Computed values

Formula	Symmetry	System	Theory	Result
monoclinic AgCdInSe3(0 1 0) surface	Cm, monoclinic	6.4 Å film	HSE	surface energy 0.32 J/m²
tetragonal Pb2SeTe(1 0 0) surface	I4_1/amd, tetragonal	6.3 Å film	HSE	mean distance to the nearest neighbour 2.904 Å; distance between the film's outermost nuclei 3.442 Å; shortest distance between two atoms 2.805 Å
hexagonal CaLaRh4In2(11-20) surface	P-6m2, hexagonal	6.8 Å film	PET-OMAD-S (machine-learned potential)	surface energy 1.10 J/m²
tetragonal MnFeAl2	I-4m2, tetragonal	neutral antisite Fe on the Mn sublattice (Fe_Mn), 36-atom cell	GGA-PBEsol	density of states within about 0.4 eV of the Fermi level 0.738 states/eV per atom; spin polarisation near the Fermi level -37.28 %; net spin moment of the cell 40.27 μB; largest spin moment on one atom 2.544 μB